Calculated properties

Formula & Case & Theory & Remark & Result \\
\hline
amorphous In-Ga-Zn oxide (In:Ga:Zn = 4:1:1) & In atom (bonded to 5 O; to 6 O without the defect; 2.57 Å from the defect) at interstitial H (charge -1; as a hydroxyl; nearest metals In at 2.6 Å, In at 2.7 Å, In at 2.7 Å, In at 3.0 Å and In at 3.1 Å) & LAK on r2SCAN geometries & such values missed their lab check, which had only other elements; a learned potential made the glass; it may ionize in a larger cell; metals trap two of the electrons, and in HSE06 such forms are almost never as stable as charge +1 & ¹¹⁵In nuclear quadrupole coupling constant (C_Q) 235 MHz \\
In$_2$O$_3$ in the amorphous state & In atom (bonded to 5 O; 2.48 Å from the defect) at an O vacancy holding one H (charge +1; as H on metal; the missing O was bonded to 4 In; nearest metals In at 2.1 Å, In at 2.1 Å, In at 2.4 Å, In at 2.5 Å and In at 3.5 Å) & DFT (r2SCAN) & such values missed their lab check, which had only other elements; a learned potential made the glass; the sign means little, as η is near 1 & ¹¹⁵In nuclear quadrupole coupling constant (C_Q) -167 MHz; EFG asymmetry parameter η 0.98 \\
amorphous In-Ga mixed oxide with a molar In-to-Ga ratio of 3:1 & In atom (bonded to 6 O; 2.65 Å from the defect) at interstitial H (charge +1; as a hydroxyl; nearest metals In at 2.5 Å, In at 2.7 Å, In at 2.9 Å, In at 3.2 Å and In at 3.3 Å) & LAK on r2SCAN geometries & such values missed their lab check, which had only other elements; a learned potential made the glass & ¹¹⁵In nuclear quadrupole coupling constant (C_Q) -167 MHz \\
non-crystalline In–Ga–Zn oxide with [In]:[Ga]:[Zn] = 1:1:4 & In atom (bonded to 6 O and 1 H; to 6 O without the defect; 1.97 Å from the defect) at interstitial H (charge -1; as H on metal; nearest metals Zn at 1.7 Å, In at 2.0 Å, Zn at 2.8 Å, In at 3.3 Å and Zn at 3.4 Å) & DFT (r2SCAN) & such values missed their lab check, which had only other elements; a learned potential made the glass; usually not the lowest form at this charge & ¹¹⁵In nuclear quadrupole coupling constant (C_Q) 158 MHz; EFG asymmetry parameter η 0.64 \\
non-crystalline In–Ga–Zn oxide with [In]:[Ga]:[Zn] = 2:3:1 & In atom (neighbours O at 2.03, 2.09 and 2.10 Å; H at 1.72 Å; nearest metal In at 3.16 Å; 1.72 Å from the defect) at an O vacancy holding two H (charge 0; as two H on metals; the missing O was bonded to 2 In and 1 Ga; nearest metals Ga at 1.8 Å, In at 2.1 Å, In at 2.5 Å, Ga at 3.0 Å and Zn at 3.0 Å) & HSE06 on r2SCAN geometries & such values missed their lab check, which had only other elements; a learned potential made the glass & ¹¹⁵In nuclear quadrupole coupling constant (C_Q) -323 MHz; EFG asymmetry parameter η 0.54 \\
amorphous In-Ga-Zn oxide (In:Ga:Zn = 5:1:3) & In atom (bonded to 6 O at 2.11 to 2.49 Å), defect-free, quenched sample 5 & LAK on r2SCAN geometries & such values missed their lab check, which had only other elements; a learned potential made the glass & ¹¹⁵In nuclear quadrupole coupling constant (C_Q) 320 MHz \\
amorphous In-Zn mixed oxide with a molar In-to-Zn ratio of 2:1 & In atom (neighbours O at 2.09, 2.11, 2.11, 2.16 and 2.36 Å; H at 1.98 Å; nearest metal Zn at 3.31 Å; 1.95 Å from the defect) at an O vacancy holding one H (charge +1; as H on metal; the missing O was bonded to 3 In and 1 Zn; nearest metals In at 1.9 Å, In at 2.3 Å, In at 2.3 Å, Zn at 2.7 Å and In at 3.3 Å) & DFT (r2SCAN) & such values missed their lab check, which had only other elements; a learned potential made the glass; the sign means little, as η is near 1 & ¹¹⁵In nuclear quadrupole coupling constant (C_Q) 133 MHz; EFG asymmetry parameter η 1 \\
amorphous In-Zn oxide (In:Zn = 5:1) & In atom (bonded to 6 O; 3.76 Å from the defect) at interstitial H (charge +1; as a hydroxyl; nearest metals Zn at 2.4 Å, In at 2.7 Å, In at 2.8 Å, In at 3.0 Å and In at 3.5 Å) & HSE06 on r2SCAN geometries & such values missed their lab check, which had only other elements; a learned potential made the glass & ¹¹⁵In nuclear quadrupole coupling constant (C_Q) -296 MHz \\
amorphous In-Ga-Zn oxide (In:Ga:Zn = 3:2:1) & In atom (bonded to 6 O at 2.04 to 2.32 Å), defect-free, quenched sample 8 & r2SCAN with semicore states & such values missed their lab check, which had only other elements; a learned potential made the glass & ¹¹⁵In nuclear quadrupole coupling constant (C_Q) -302 MHz \\
amorphous In-Ga-Zn oxide (In:Ga:Zn = 3:1:2) & In atom (bonded to 6 O; 3.50 Å from the defect) at interstitial H (charge -1; as a hydroxyl; nearest metals Ga at 2.4 Å, Ga at 2.5 Å, In at 2.6 Å, In at 2.7 Å and Zn at 3.2 Å) & DFT (r2SCAN) & such values missed their lab check, which had only other elements; a learned potential made the glass; it may ionize in a larger cell; metals trap two of the electrons, and in HSE06 such forms are almost never as stable as charge +1 & ¹¹⁵In nuclear quadrupole coupling constant (C_Q) -287 MHz; EFG asymmetry parameter η 0.13 \\
non-crystalline In–Ga–Zn oxide with [In]:[Ga]:[Zn] = 2:1:3 & In atom (bonded to 5 O at 2.04 to 2.26 Å), quenched sample no. 5, free of defects & LAK on r2SCAN geometries & such values missed their lab check, which had only other elements; a learned potential made the glass & ¹¹⁵In nuclear quadrupole coupling constant (C_Q) 269 MHz \\
non-crystalline In–Ga–Zn oxide with [In]:[Ga]:[Zn] = 10:1:1 & In atom (bonded to 6 O; 3.78 Å from the defect) at interstitial H (charge -1; as a hydroxyl; nearest metals In at 2.7 Å, In at 2.8 Å, In at 2.8 Å, In at 3.0 Å and In at 3.0 Å) & DFT (r2SCAN) & such values missed their lab check, which had only other elements; a learned potential made the glass; metals trap two of the electrons, and in HSE06 such forms are almost never as stable as charge +1; includes a lasting rearrangement of the glass & ¹¹⁵In nuclear quadrupole coupling constant (C_Q) 359 MHz; EFG asymmetry parameter η 0.20 \\